compound, symmetry, case, method, remark, result
Ag3In2Sn2, "C2/m, monoclinic", "(1 1 0) facet, 9.0 Å film", r2SCAN meta-GGA, -, surface energy 0.42 J/m2
CuAl2-type NiTa2, -, -, rev-vdW-DF2, -, density of states within about 0.4 eV of the Fermi level 0.918 states/eV per atom
α-Ga2O3, R-3c, "Pt substituting for Ga, 1 in 16", TASK, -, net spin moment of the cell 1 μB; largest spin moment on one atom 0.653 μB
Ag4S2Se3Te, "Cm, monoclinic", -, WC, -, density of states within about 0.4 eV of the Fermi level 0.473 states/eV per atom
S2Se2TaW, -, "neutral V_Se defect (next to 1 Ta and 2 W) in a sheet, 36-atom cell", DFT-LDA, doubtful, work function 5.75 eV
Al9Mo3Ti4, "P4/mmm, tetragonal", "W_Ti defect (site 2 of 3), 1 in 8", MACE-MPA-0 (machine-learned potential), -, substitution energy 1.18 eV
CrGaPd14, "P4/mmm, tetragonal", -, HSE06 hybrid DFT, -, density of states within about 0.4 eV of the Fermi level 0.582 states/eV per atom; spin polarisation near the Fermi level 48.02 %; largest spin moment on one atom 3.664 μB
Cu2MnNi, "I4/mmm, tetragonal", "(1 0 0) facet, 5.3 Å film", HSE06 hybrid DFT, -, calculated band gap 0.00 eV
AuPdTi, "I4mm, tetragonal", "(1 1 0) facet, 9.4 Å film", r2SCAN meta-GGA, -, mean distance to the nearest neighbour 2.639 Å; distance between the film's outermost nuclei 7.172 Å; shortest distance between two atoms 2.555 Å
AlAu2Ti, "Fm-3m, cubic", "(1 1 0) facet, 4.5 Å film", DFT (PBEsol), -, work function 4.53 eV
AlO3V, "P21/m, monoclinic", "(0 0 1) facet, 14.0 Å film", HSE06 hybrid DFT, not the ground state, electron affinity 4.30 eV
CoIrMnPb, "Imm2, orthorhombic", -, DFT (PBEsol), -, volume 15.0 Å³/atom
B2PSb, "R3m, rhombohedral", "Ge_P defect (site 2 of 2), 1 in 18", DFT-LDA, -, calculated widest gap near the Fermi level 0.442 eV; calculated gap between filled and empty levels 0.000 eV
BaCuLaS3, "Pnma, orthorhombic", "Cl_S defect (site 1 of 3), 1 in 24", HSE06 hybrid DFT, -, calculated widest gap near the Fermi level 1.868 eV; calculated gap between filled and empty levels 0.000 eV
ordered AlP0.25As0.75, "I-42m, tetragonal", "neutral Al_P defect, 64-atom cell", r2SCAN+rVV10, -, net spin moment of the cell 2 μB; largest spin moment on one atom 0.350 μB
Al7P2As5, Imm2, "Si substituting for As (site 3 of 3), 1 in 10", LAK, -, calculated widest gap near the Fermi level 1.523 eV; calculated gap between filled and empty levels 0.000 eV
Pb8SSe6Te, "Cmmm, orthorhombic", "Sb_Se defect (site 2 of 2), 1 in 12", rev-vdW-DF2, doubtful, net spin moment of the cell 0.324 μB; largest spin moment on one atom 0.053 μB
AsSnTe3, "R3m, rhombohedral", "atomically thin sheet, 1 layer", rVV10, -, cleavage energy 0.50 J/m2
Al6Fe, "Cmcm, orthorhombic", "Ge_Al defect (site 2 of 3), 1 in 24", r2SCAN meta-GGA, -, lattice constant a 7.357 Å; lattice constant b 6.405 Å; lattice constant c 8.731 Å; mean distance from the doped site to its 11 nearest neighbours 2.748 Å; change in volume per atom 0.194 %
AgPd2Te4, "Fd-3m, cubic", "Bi_Ag defect, 1 in 8", PET-MAD-S 1.6 (machine-learned potential), -, substitution energy 0.83 eV
Bi4CaTi3, "Fmmm, orthorhombic", "W_Ca defect, 1 in 4", r2SCAN meta-GGA, -, density of states within about 0.4 eV of the Fermi level 0.507 states/eV per atom
Ga3RuSc, "Pm-3m, cubic", "Zn_Ga defect (14-fold site), 1 in 18", PET-MAD-S 1.6 (machine-learned potential), -, substitution energy 0.15 eV
ScZn2Zr, "Cmcm, orthorhombic", "(0 1 0) facet, 14.0 Å film", r2SCAN+D3(BJ)-ATM, -, surface energy 1.79 J/m2
ordered NaCl0.8Br0.2, "C2/m, monoclinic", "(1 1 0) facet, 15.1 Å film", r2SCAN meta-GGA, -, ionization energy 6.62 eV